Computed values

We ran phonons at Γ and the response to a field (r2SCAN) on Ga2 Mo1 O6 [No. 136] and found that its relative permittivity ε_r (static, AMSET input) is 48.7 and its ħω_po is 64 meV.
We ran HSE on Ca6 O8 Sn1 [No. 225] and found that its κ_ph at 300 K along the most thermally conductive direction, from the BTE at the HSE06 level is 8.09 W/m·K.